MoS$_2$, ultrathin sheet by HSE → electron affinity χ 4.1 eV
In$_2$SeS, ultrathin sheet, bilayer, parallel stacking, S above a hollow site by PBE+D3(BJ) (remark: doubtful) → electron affinity χ 4.5 eV
WTe$_2$, ultrathin sheet, bilayer, 0° twist, Te atop Te by LDA → electron affinity χ 3.2 eV
SnBiSbS$_4$, ultrathin sheet, 2L, θ = 180°, S aligned over a deeper S atom by r²SCAN (remark: doubtful) → electron affinity χ 5.1 eV
PbSe, ultrathin sheet, 2L, θ = 180°, Pb-over-hollow registry by rVV10 (remark: doubtful) → electron affinity χ 5.8 eV
Ga$_2$SeS, ultrathin sheet, bilayer, parallel stacking, S above a hollow site by r2SCAN+rVV10 (remark: doubtful) → electron affinity χ 3.7 eV
WSeTe, ultrathin sheet, two monolayers stacked with a 180° twist, tellurium above tungsten by SCAN (remark: doubtful) → electron affinity χ 4.7 eV
MoTe$_2$, ultrathin sheet, 2L, θ = 180°, Te-over-hollow registry by LDA → electron affinity χ 4.0 eV
Bi2Te3, sheet, two layers, parallel, Te over Te by LDA → electron affinity χ 4.6 eV
GaSe, ultrathin sheet by r2SCAN+D3(BJ) → electron affinity χ 3.5 eV
ZrS$_2$, ultrathin sheet by LDA+SOC → electron affinity χ 5.6 eV
SnSSe, ultrathin sheet by r2SCAN+D3(BJ) (remark: doubtful) → electron affinity χ 5.4 eV
Sb2Se2Te, sheet by HSE (remark: doubtful) → electron affinity χ 4.1 eV
Al$_2$SeS, ultrathin sheet, parallel-stacked bilayer, Se on top of Al by r2SCAN+D4 → electron affinity χ 4.0 eV
CaCl$_2$, ultrathin sheet by HSE06@PBE → electron affinity χ 1.7 eV
GaS, ultrathin sheet, two monolayers stacked with a 180° twist, sulfur above gallium by r2SCAN+D3(BJ) → electron affinity χ 3.9 eV
Bi$_2$S$_3$, ultrathin sheet, 2L, θ = 180°, S atop S by LDA → electron affinity χ 5.6 eV
BiSbS3, sheet by revPBE+D3(BJ) (remark: doubtful) → electron affinity χ 5.1 eV
AsSbSe$_2$Te, ultrathin sheet, 2L, θ = 180°, Se atop Se by LDA (remark: doubtful) → electron affinity χ 5.0 eV
PtS$_2$, ultrathin sheet, two stacked monolayers, same orientation, sulfur above deeper-lying sulfur by r2SCAN+D3(BJ)+SOC → electron affinity χ 4.7 eV
Bi$_2$Se$_2$Te, ultrathin sheet, 2L, θ = 180°, Se atop Se by LDA → electron affinity χ 5.1 eV
SbGaSe$_2$S, ultrathin sheet, two monolayers stacked with a 180° twist, selenium above antimony by LDA (remark: doubtful) → electron affinity χ 4.9 eV
WS$_2$, ultrathin sheet, parallel-stacked bilayer, S on top of W by LDA (remark: doubtful) → electron affinity χ 3.8 eV
CoO$_2$, ultrathin sheet, bilayer, 0° twist, O atop O by LDA+U → electron affinity χ 7.7 eV